Computed values

Within r2SCAN meta-GGA, Cu2PbO2 in C2/c, monoclinic (biaxial ε_∥ = -1.5%, (010) plane) (remark: doubtful) is found to have a harmonic mean of the directional hole effective masses of 1.332 mₑ.
Within r2SCAN meta-GGA, PbLa2TiO6 in R-3 is found to have a harmonic mean of the directional hole effective masses of 0.836 mₑ.
BiSb3Se3Te3 in R3m, rhombohedral (-1.6% uniaxial deformation along [100]) was studied in PBE+D3(BJ) (remark: doubtful: the gap is so narrow that the bands may be inverted), where its harmonic mean of the directional hole effective masses equals 0.107 mₑ.
2H-AlN (-1% uniaxial deformation along [0001]) was studied in DFT (PBEsol), where its harmonic mean of the directional hole effective masses equals 0.667 mₑ, its E(ε) − E(0) equals 1.030 meV atom⁻¹ and its applied uniaxial stress (σ > 0 for tension) equals -3.054 GPa.
Within DFT-LDA, WMoS2Se2 in P3m1 (-1% biaxial strain in the (0001) plane) is found to have a harmonic mean of the directional hole effective masses of 0.763 mₑ.
Within DFT (PBE), PbSrTi2O6 in P4/mmm, tetragonal (at p = 10 GPa) is found to have a harmonic mean of the directional hole effective masses of 0.487 mₑ.
Within DFT (PBEsol), InB2N3 in P3m1, trigonal (-2.4% uniaxial deformation along [0001]) (remark: doubtful: the gap is so narrow that the bands may be inverted) is found to have a harmonic mean of the directional hole effective masses of 0.854 mₑ.
ScIn2GaO6 in R3, rhombohedral (biaxial ε_∥ = +0.75%, (0001) plane) was studied in DFT (PBE), where its harmonic mean of the directional hole effective masses equals 1.706 mₑ.
BaSr2P2O8 in R-3m, rhombohedral (biaxial ε_∥ = +4.5%, (0001) plane) was studied in RPBE, where its harmonic mean of the directional hole effective masses equals 2.362 mₑ.
Within r2SCAN meta-GGA, β-K2CO3 (+0.5% uniaxial deformation along [010]) (remark: doubtful) is found to have a harmonic mean of the directional hole effective masses of 4.285 mₑ.
Within DFT-LDA, Al4AsPSb2 in P1, triclinic (remark: doubtful) is found to have a harmonic mean of the directional hole effective masses of 0.363 mₑ.
Within PBE+D3(BJ), Bi2S3 in Pnma (-1% uniaxial strain along [010]) is found to have a harmonic mean of the directional hole effective masses of 1.407 mₑ, an E(ε) − E(0) of 0.629 meV atom⁻¹ and an applied uniaxial stress (σ > 0 for tension) of -0.760 GPa.